DFT results

crystal & symmetry & method & remark & E$_{form}$ [eV/atom] & experiment \\
\hline
HfWSe2Te2 & P3m1 & r2SCAN+rVV10 & - & -0.6 & - \\
Cd1 Ge1 O6 Zn3 & R3m & PBEsol & - & -1.3 & - \\
Ag1 Ga1 Se4 Si1 & I$\bar{4}$ & PET-OMAD-S (machine-learned potential) & - & -0.4 & - \\
Zn2SiO4 & I-42d & MACE-MPA-0 (machine-learned potential) & - & -2.2 & Zn2SiO4 (R-3): formation enthalpy -1636.7 kJ/mol (298 K) \\
Bi1 Cl1 Hg3 I2 & Pm & r²SCAN & - & -0.4 & - \\
ordered ZnSe$_{0.2}$Te$_{0.8}$ & Imm2 & LAK & doubtful: it includes the strain energy of another functional's geometry & -0.6 & - \\
Ga1 Hf1 Ni4 & Cmmm & LDA & - & -0.5 & - \\
S2 Sn1 & I$\bar{4}$2d & PET-OMat-S+D3(BJ) (machine-learned potential) & doubtful: it relaxed to a cell whose proportions differ from the given one's by over 8% & -0.4 & S2 Sn1 (P-3m1): formation enthalpy -36.7 kcal/mol (298 K) \\
Si5C4Ge & I-4 & LDA & - & 0.0 & - \\
C3 Si2 Ta1 & P3m1 & LDA & - & 0.0 & - \\
Hf2 Rh1 Ti3 & R$\bar{3}$m & PBEsol & - & -0.4 & - \\
Bi4 O12 S1 Te1 & C222 & PBEsol+D3(BJ) & doubtful: it includes the strain energy of another functional's geometry & -1.3 & - \\
Au1 Na3 Se2 & R$\bar{3}$c & r²SCAN & - & -1.0 & - \\
Lu1 N2 O3 Sc3 & Cm & PBEsol & - & -2.7 & - \\
F6 Pd1 Pt1 & R$\bar{3}$ & SG4 & - & -1.1 & - \\
Fe2 I1 Li1 O6 & R3 & RPA@r2SCAN & - & -1.2 & - \\